Compound  Symmetry  Case  Theory  CBM effective mass [m_0]
GeSiO4  C2221  -  DFT (PBEsol)  0.54
monoclinic Al3 As2 In3 P4  #8  biaxially strained by +0.8% in the (010) plane  DFT (PBEsol)  0.11
trigonal Pb1 Se2 Zn1  #156  -  rev-vdW-DF2  0.35
monoclinic ordered Cd<sub>0.25</sub>Zn<sub>0.75</sub>Te  #8  (001) in-plane biaxial strain of -2.25%, no out-of-plane cell relaxation  DFT (PBEsol)  0.09